Calculated properties

When the point defect Va_{Al}^× (site 6 of 6) in RuRhAl2 (space group Pm) (relative to the pure elements, supercell of 24 atoms) is calculated with PBE, the energy of formation is 4.2 eV.

When the point defect Va_{Si}^× in ordered Sn0.5Si0.5O2 (space group Cmmm) (relative to the pure elements, supercell of 24 atoms) is calculated with MACE-MPA-0 (machine-learned potential), the energy of formation is 12.9 eV.